crystal & space group & method & K_0 [GPa] \\
\hline
La2ZnSb4 & P-4m2 & r2SCAN+rVV10 & 62 \\
W2N & P63/mmc & DFT (r2SCAN) & 375 \\
Sc4SbS3 & R-3m & DFT (r2SCAN) & 95 \\
CsBaFe4As4 & Cmmm & DFT (r2SCAN) & 49 \\
NiGe53 & F-43m & DFT (r2SCAN) & 71 \\
Co3ZnGa4 & Pmmm & DFT (r2SCAN) & 146 \\
Sc3ZnO & Cmcm & DFT (r2SCAN) & 102 \\
Ta3Nb2Ru & Imma & DFT (r2SCAN) & 215 \\
Mo2NiB2 & Immm & DFT (r2SCAN) & 316 \\
Er4P3I & P63/mmc & DFT (r2SCAN) & 74 \\
ordered GaSb0.5P0.5 & R3m & r2SCAN+rVV10 & 68 \\
BaMg2Pt & Cmcm & r2SCAN+rVV10 & 39 \\
Li4MgSb2 & R-3m & r2SCAN+rVV10 & 36 \\
Mn5Si4O14 & P-1 & r2SCAN+U & 68 \\
Y2Zn17 & R-3m & DFT (r2SCAN) & 95 \\
AgCd3InS5 & P1 & r2SCAN+rVV10 & 62 \\